Within HSE06 on r2SCAN geometries, an O atom (bonded to 1 Ga and 2 Zn; 2.66 Å from the defect) at interstitial H (charge -1; as a hydroxyl; nearest metals Zn at 2.6 Å, In at 2.7 Å, Ga at 2.7 Å, Zn at 2.8 Å and Ga at 2.9 Å) in InGaZnO4 in a low-density amorphous state at 4.75 g/cm³ (remark: such values missed their lab check; a learned potential made the glass; metals trap two of the electrons, and in HSE06 such forms are almost never as stable as charge +1; includes a lasting rearrangement of the glass; the sign means little, as η is near 1) is found to have a C_Q (e²qQ/h) of ¹⁷O of -4.14 MHz.